Computed values

| crystal | system | functional | remark | result |
|---|---|---|---|---|
| adsorbed I atom on PtSi(011) (setting b < a < c) with Si termination and a precoverage of 3.8 CH3 per nm² | supercell area of 1.58 nm² | rev-vdW-DF2 | this method missed its lab check on clean surfaces | adsorption energy (negative values indicate binding) -2.83 eV; E_ads − E_ads(clean surface), positive if weaker -0.10 eV |
| aluminium nitride (AlN) | Zr_Al–Zn_Al, charge +1, spin 1/2, about Cs symmetry, nucleus: Zr with 5 N at 2.03 to 2.93 Å, part of the defect, 4.98 Å from the atom with the most spin | r2SCAN on HSE06 geometries | - | e²qQ/h (⁹¹Zr) -14.8 MHz; Voronoi spin population of the atom 0.004 electrons |